Simulation summary

compound & space group & case & theory & remark & result \\
\hline
TlPbIn9Hf3(BO3)14 & R3 & (0001) surface & DFT-r2SCAN & may be polar & surface energy 0.93 J/m2 \\
TiLaClF6 & P4/nmm & - & DFT-r2SCAN & - & formation energy -3.79 eV/atom \\
Zr9Sc4S24 & C2/m & - & Slack's formula on r2SCAN+rVV10's elastic constants & - & lattice thermal conductivity at 300 K by Slack's formula 1.5 W/(m K) \\
α-NaOH & Cmcm & - & r2SCAN+rVV10 & - & exfoliation energy 19.4 meV/Å² \\
CoSi4 & P3121 & - & DFT-r2SCAN & - & formation energy -0.07 eV/atom \\
Ba3LiSiTe4I3 & P63 & - & DFT-HSE06 & - & formation energy -1.45 eV/atom \\
Fe2Ni11O14 & P-1 & (10-4)-oriented surface & DFT-r2SCAN & - & surface energy 1.08 J/m2 \\
layered perovskite rubidium lanthanum tantalate & - & - & DFT-HSE06 & - & calculated least direct gap 4.07 eV; density 6.84 g/cm³ \\
NiLaSi & P213 & - & DFT-r2SCAN & - & volume 20.1 Å³/atom \\
MnLi31O8SCl15 & P4mm & - & PBE0 & - & density 2.14 g/cm³; energy above competing phases 32 meV/atom \\
Cd4Cs5As2Te2I3 & P4/mmm & - & DFT-r2SCAN & - & volume 39.0 Å³/atom \\
strontium bromide & Pa-3 & (111)-oriented surface & r2SCAN+rVV10 & - & surface energy 0.31 J/m2 \\
TiSi39C40 & Pm & (010) surface & RPBE & - & adsorption energy of C by RPBE 2.16 eV \\
Bi2Zn3B7N7 & P3 & - & DFT-r2SCAN & - & net magnetic moment 0.00 μB/atom \\
IrLi2Ge & F-43m & - & DFT-PBEsol & - & density 9.04 g/cm³; energy above competing phases 27 meV/atom; states at Fermi level 0.34 per eV per atom \\
Y4Bi2ScInS12 & C2/c & - & DFT-HSE06 & - & volume 25.2 Å³/atom \\
U3PbTl4O12 & Im-3m & - & DFT-r2SCAN & - & net magnetic moment 0.00 μB/atom \\
Al3F11 & P21/c & - & DFT-HSE06 & - & calculated least direct gap 6.98 eV \\
VMg4O5 & I4/m & - & r2SCAN+U & - & density 3.99 g/cm³; energy above competing phases 12 meV/atom \\
silicon carbide & Pbca & - & DFT-HSE06 & - & net magnetic moment 0.00 μB/atom \\
calcium stannate & Pnma & - & G0W0 with the Bethe-Salpeter equation (from r2SCAN) & - & energy of the lowest direct exciton by G0W0 and the Bethe-Salpeter equation 4.67 eV; calculated binding energy of the exciton that the optical gap counts 0.32 eV \\
Pt24Sc8B & P63mc & - & DFT-r2SCAN & - & volume 15.6 Å³/atom \\
normal spinel magnesium gallate & - & (100)-oriented surface & DFT-r2SCAN & - & surface energy 1.29 J/m2 \\
Re4VB3 & I4/mcm & - & DFT-PBEsol & - & density 15.97 g/cm³; energy above competing phases 131 meV/atom; states at Fermi level 0.58 per eV per atom \\
Gd3SiON3H2 & Cmc21 & (010)-oriented surface & DFT-r2SCAN & - & surface energy 1.09 J/m2 \\
Nb3O4N2 & P42/n & - & DFT-r2SCAN & - & net magnetic moment 0.00 μB/atom \\
In4Rb3I7 & R3 & - & DFT-HSE06 & - & volume 47.0 Å³/atom \\
LiRhAl2 & Cmme & - & DFT-r2SCAN & - & shear modulus 77 GPa; Young's modulus 193 GPa \\
PbPt2Sb & Pmmn & - & DFT-r2SCAN & - & volume 21.6 Å³/atom \\
Al2Ni10Y5 & Cm & (11-1)-oriented surface, NSP calculation & DFT-r2SCAN & - & surface energy 1.66 J/m2 \\
TiPdPt2 & P4/mmm & (110) surface & DFT-r2SCAN & - & work function 4.56 eV \\
Al3CoNb2 & P4332 & - & DFT-r2SCAN & - & net magnetic moment 0.00 μB/atom \\